At the r²SCAN+rVV10 level, C$_{10}$H$_{16}$O$_{10}$Zn [P-1, No. 2] shows a shear elastic modulus of 10.6 GPa, a Young's modulus of 27.9 GPa, a lateral contraction ratio ν of 0.31, a mass per unit volume of 1.93 g cm⁻³, a bulk modulus B of 18.3 GPa and a universal anisotropy index (5G_V/G$_{R}$ + K$_{V}$/K$_{R}$ − 6) of 5.2.

At the r²SCAN+rVV10 level, CsAgHg2Cl6 [C2/c] shows a hull distance of 38 meV/atom, a cohesion energy of 2.44 eV/atom, a mass per unit volume of 4.74 g cm⁻³ and a formation energy per atom including spin-orbit coupling of -1.101 eV/atom.

At the r²SCAN+U level, SrVO3 [Cmcm] shows an electron effective mass m$_{e}$* along the c direction of 1.1 m₀, a m$_{e}$*[010] of 2.0 m₀ and a m$_{e}$* along a of 5.9 m₀.

According to r²SCAN, Y8Ag2Zn [C2/m] (remark: metallic, and in good metals electrons carry most of the heat) has a ratio of bulk modulus to shear modulus of 2.08, a longitudinal sound velocity v$_{L}$ of 3.97 km/s, a shear sound velocity of 2.15 km/s, a Debye velocity of 2.40 km/s, a θ$_{D}$ of 236 K and a κ$_{L}$,min of 0.50 W/m·K.